First-principles data

DFT-r2SCAN predicts that N2SSc4Si (space group No. 187) has a CIE 1976 lightness of 73, an a* coordinate in CIELAB color space of -1, a b* coordinate in CIELAB colour space of 6 and a metric chroma C*_ab of 6.
DFT-r2SCAN predicts that Hf4In5Zn2 (space group No. 10) has an E_f of -0.26 eV/atom.
r2SCAN+U gives F8MnY2 (space group No. 12) an effective electron mass in the b direction of 1.1 m_e, an electron effective mass at 18° from c* of 1.2 m_e and an electron effective mass along a direction 18° from [100] of 1.4 m_e.
DFT-r2SCAN predicts that HfMgNSc2 (space group No. 123) has an EFG asymmetry parameter η at the Hf site of 0.00, a size of the Hf NMR quadrupolar coupling C_Q of 3410 MHz, a highest ν_NQR(Hf) of 731 MHz, a principal component of the electric field gradient at the nitrogen site of -0.72 ×10²¹ V/m², an EFG asymmetry parameter η at the N site of 0.00 and a size of the N NMR quadrupolar coupling C_Q of 0.355 MHz.
DFT-HSE06 gives CaHfBi2 (space group R3m) a theoretical electronic band gap of 0.00 eV.
DFT-r2SCAN predicts that CoCu2Se4 (space group No. 12) has a theoretical electronic band gap of 0.00 eV.
DFT-r2SCAN predicts that Co2CrFe (space group No. 123) has an unscreened intraband plasma energy of 4.01 eV, a lowest plasmon energy of 11.69 eV, a solar absorptance α_s (opaque) of 37 %, a visible transmittance T_vis at a film thickness of 10 nm of 9 %, a spectral width of the hyperbolic regime of 0.00 eV and an absorptive part ε_2 of the interband dielectric function averaged from 800 to 2500 nm of 34.
r2SCAN+U shifted to the HSE06 gap gives CrCs2NaO4 (space group No. 4) a zero-frequency electronic refractive index of 1.80, an electronic part of the relative permittivity (ε_el) of 3.23, an index of refraction at 589 nm of 1.87, a double refraction at long wavelengths of 0.027, a birefringence at 589 nm of 0.059 and a direct absorption onset at α = 1 μm⁻¹ of 2.51 eV.
r2SCAN+rVV10 gives AgRbTe2Zn (space group No. 67) a mean atomic volume of 32.5 Å3/atom.
r2SCAN+U gives Cr2O10P3 (space group No. 11) a number of electrons in occupied 3d states per Cr atom of 4.1, a band center ε_3d − E_F of occupied Cr states of -3.65 eV, a number of electrons in occupied 3p states per P atom of 0.9, a band center ε_3p − E_F of occupied P states of -8.40 eV, a number of electrons in occupied 2p states per O atom of 4.8 and a band center ε_2p − E_F of occupied O states of -6.26 eV.
DFT-r2SCAN gives CuHfMgPd (space group No. 216) a partial DOS of Hf 5d states at E_F per eV and Hf atom of 1.31, a partial DOS of Pd 4d states at E_F per eV and Pd atom of 0.21 and a partial DOS of Cu 3d states at E_F per eV and Cu atom of 0.15.
DFT-r2SCAN predicts that Ga2Pd3Sr (space group No. 191) has a free-carrier plasma frequency of 4.90 eV, a Fermi velocity v_F (rms) of 9.62 ×10⁵ m/s, a λ × ρ_0 of 22.0 ×10⁻¹⁶ Ω m², a minimum plasma frequency of 2.37 eV, a largest principal plasma frequency of 7.80 eV and a product of bulk resistivity and mean free path (ρ_0λ) along the optimal axis of 9.38 ×10⁻¹⁶ Ω m².
DFT-r2SCAN gives Ag2Mg2O6Te (space group No. 12) a number of electrons in occupied 2p states per O atom of 5.2 and an occupied O 2p band center relative to the valence band maximum of -3.53 eV.
DFT-HSE06 predicts that GdO6PaSr2 (space group No. 225) has a theoretical direct band gap of 4.47 eV and a theoretical band gap with SOC of 4.11 eV.
DFT-r2SCAN gives Cu2In2O5 (space group P2/c) a ΔE_hull of 25 meV/atom, a crystal binding energy relative to isolated atoms of 4.32 eV/atom and a D_calc of 6.76 g/cm3.
DFT-r2SCAN predicts that Ir4Y5Zn (space group No. 123) has a volume-normalized absorption cross section of a small nanosphere in water (400–700 nm) of 24 μm²/μm³ and a volume-normalized absorption cross section of a small nanosphere in water (700–1350 nm) of 4.1 μm²/μm³.